Calculated properties

1. TlSe-type InGaTe2 (I4/mcm): DFT (LDA) formation energy from the elements -0.3 eV per atom
2. In2CO (R-3m), -0.8% uniaxial strain along [0001]: SevenNet-l3i5 (machine-learned potential) E(ε) − E(0) 0.412 meV/atom, uniaxial stress (tension positive) -1.158 GPa